Q: What does DFT-HSE06 give for the (001) face of Zr5Te4 in I4/m (5.7 Å film)?
A: The calculated VBM–CBM gap is 0.00 eV.